Simulation summary

HSE predicts that a (11-20)-oriented AsPtSr surface (P-6m2, No. 187) (6.4 Å thick) has an electron work function of 3.69 eV.

HSE predicts that CoO3Te (Pnma, No. 62) (remark: not the ground state) has a cell volume per atom of 12.1 Å³/atom.

r²SCAN gives Ti substituting for Hf (TiHf) in HfMgPd2 (Fm-3m, No. 225) (1 of 8 replaced) a D(E) averaged from about 0.4 eV below to about 0.4 eV above E_F of 0.589 states/eV per atom.

GGA-PBEsol gives Ga substituting for Zn (GaZn) (site 3 of 3) in Sr5Zn6 (C2/m, No. 12) (1 of 18 replaced) a D(E) averaged from about 0.4 eV below to about 0.4 eV above E_F of 0.822 states/eV per atom.

GGA-PBEsol gives a (1 0 0)-oriented NSiZr3 surface (Cmcm, No. 63) (5.1 Å thick) an E_surf of 2.41 J/m^2.

r2SCAN+SOC predicts that Lu substituting for Y (LuY) in CaIr4Y (F-43m, No. 216) (1 of 4 replaced) has a substitutional energy of 0.04 eV.

rev-vdW-DF2 gives a neutral N vacancy defect (VN) (site 3 of 3) in AsGa4N3 (Pm, No. 6) (supercell size: 32 atoms) a theoretical energy separation between the highest filled and lowest empty states of 0.000 eV.

r²SCAN gives K substituting for Ba in Ba2HfMoO6 (Fm-3m) (1 in 8) a length of lattice vector a of 8.215 angstrom, an average distance from the dopant site to its 12 nearest neighbors of 2.934 angstrom and a change in cell volume per atom of -1.039 %.